Computed values

A Si$_{\mathrm{i}}$ center in corundum-type Ga$_2$O$_3$ was studied in HSE (remark: this charge state isn't settled), where its distance from the Si atom to its nearest neighbour, O (charge +4) equals 1.79 Å and its distance from the Si atom to its nearest neighbour, O (charge +2) equals 1.65 Å. Within r²SCAN, a Si$_{\mathrm{i}}$ center in polar orthorhombic HfO$_2$ [Pca2$_1$] is found to have a distance from the Si atom to its nearest neighbour, O (charge +4) of 1.77 Å, a distance from the Si atom to its nearest neighbour, O (charge +2) of 1.66 Å, a distance from the Si atom to its nearest neighbour, O (charge 0) of 1.73 Å, a distance from the Si atom to its nearest neighbour, O (charge -2) of 1.77 Å and a distance from the Si atom to its nearest neighbour, Hf (charge -4) of 2.45 Å. Within DD-RSH-CAM, a Si$_{\mathrm{Zr}}$ center in monoclinic ZrO$_2$ [P2$_1$/c] (remark: this charge state isn't settled) is found to have a distance from the Si atom to its nearest neighbour, O (charge 0) of 1.63 Å, a displacement of the Si atom from the lattice site (charge 0) of 0.57 Å, a distance from the Si atom to its nearest neighbour, O (charge -1) of 1.64 Å, a displacement of the Si atom from the lattice site (charge -1) of 0.69 Å, a distance from the Si atom to its nearest neighbour, O (charge -2) of 1.75 Å and a displacement of the Si atom from the lattice site (charge -2) of 0.54 Å.